First-principles data

r2SCAN shifted to the HSE06 gap predicts that Pb$_{2}$YbSbO$_{6}$ [C2/m, no. 12] has a refractive index at long wavelengths of 2.10, an electronic permittivity of 4.42, a refractive index at 589 nm of 2.14, a birefringence at long wavelengths of 0.019, a birefringence at 589 nm of 0.025 and a Abbe number of 36. r2SCAN+U predicts that strontium gallium uranium oxide (Sr$_{2}$GaUO$_{6}$) [P2$_{1}$/c, no. 14] has a net moment of 0.00 μB/atom. r2SCAN meta-GGA gives bct Sn [I4/mmm, no. 139] a mean Bader charge (Sn) of 0.00 e. r2SCAN meta-GGA predicts that lanthanum rhodium boride (LaRh$_{4}$B$_{4}$) [P4$_{2}$/n, no. 86] has a volume of 12.8 Å³/atom. r2SCAN meta-GGA predicts that lanthanum yttrium carbide (La$_{2}$YC$_{6}$) [C2/m, no. 12] has an elastic constant (C46) of 22.8 GPa. r2SCAN meta-GGA predicts that intermetallic Sc$_{4}$AgIn [C2/m, no. 12] has a net moment of 0.62 μB/atom. r2SCAN+rVV10 predicts that thallium barium uranium chloride (Tl$_{2}$BaUCl$_{8}$) [Pmmm, no. 47] has an electron density of states mass of 13 m_e, an effective density of conduction states at 300 K of 1.1e+21 per cm³, a distance to the next conduction band of its spin of 0.00 eV, a distance to the conduction bottom of the other spin of 0.94 eV, a hole mass of 3.2 m_e and a hole density of states mass of 1.7 m_e. r2SCAN meta-GGA gives ThCr2Si2-type Co2SmSi2 a mean Bader basin volume (Sm) of 16.8 Å³, a mean Bader basin volume (Co) of 13.7 Å³ and a mean Bader basin volume (Si) of 15.2 Å³. r2SCAN meta-GGA predicts that filled skutterudite LaCo$_{4}$Sb$_{12}$ has a mean Bader charge (La) of 1.46 e, a mean Bader charge (Co) of -0.19 e and a mean Bader charge (Sb) of -0.06 e. r2SCAN meta-GGA gives lanthanum rhodium germanide (La$_{3}$Rh$_{4}$Ge$_{2}$) [C2/m, no. 12] a field gradient Vzz (Ge) of 6.05 ×10²¹ V/m², a field gradient's asymmetry (Ge) of 0.16, a quadrupole coupling size (Ge) of 28.7 MHz and a highest NQR line (Ge) of 4.77 MHz. r2SCAN meta-GGA predicts that intermetallic Ca$_{3}$Tl$_{2}$Pb [Cmmm, no. 65] has an interband ε2 (3 eV) of 7.6 and an interband ε2 (5 eV) of 5.7. r2SCAN meta-GGA predicts that bismuth ruthenium oxide (Bi$_{4}$Ru$_{2}$O$_{11}$) [P$\bar{1}$, no. 2] has a shear modulus of 50.1 GPa, a Young's modulus of 130 GPa, a Poisson ratio of 0.30, a density of 8.56 g/cm³, a hydrostatic bulk modulus of 101 GPa and a universal anisotropy index of 1.6. r2SCAN meta-GGA gives Gd2RuAl3 [P63/mmc] a unscreened plasma energy of free electrons of 2.74 eV, a lowest plasmon of 15.09 eV, a sunlight absorbed by an opaque piece of 45 %, a daylight through a 10 nm film of 21 %, a width of hyperbolic range of 0.00 eV and a mean interband ε2 from 800 to 2500 nm of 32. r2SCAN meta-GGA predicts that intermetallic W$_{7}$Mo$_{4}$Cr [P1, no. 1] has a states at the Fermi level per eV per atom of its element (W 5d) of 0.35, a states at the Fermi level per eV per atom of its element (Mo 4d) of 0.39 and a states at the Fermi level per eV per atom of its element (Cr 3d) of 0.59. r2SCAN meta-GGA predicts that intermetallic TaWMn$_{4}$ [F$\bar{4}$3m, no. 216] has an interband ε2 (3 eV) of 22 and an interband ε2 (5 eV) of 13. r2SCAN meta-GGA predicts that terbium rhenium carbide (Tb$_{12}$Re$_{5}$C$_{15}$) [P$\bar{6}$2m, no. 189] has a states at Fermi level with spin-orbit coupling of 0.27 per eV per atom.